{"formula": "AlNaS4Si", "sg": "I-4", "xc": "PET-OMAD-S (machine-learned potential)", "remark": "without LO-TO splitting", "top zone-centre optical mode [cm⁻¹]": 522}
{"formula": "InIrMgNi", "sg": "F-43m", "xc": "PET-OMat-S (machine-learned potential)", "remark": "without LO-TO splitting", "top zone-centre optical mode [cm⁻¹]": 280}
{"formula": "Co5MoTaW", "sg": "Amm2", "xc": "PBEsol", "remark": "without LO-TO splitting", "top zone-centre optical mode [cm⁻¹]": 277}
{"formula": "Bi2InZn2", "sg": "I4/mmm", "xc": "PET-OMAD-S (machine-learned potential)", "remark": "without LO-TO splitting", "top zone-centre optical mode [cm⁻¹]": 145}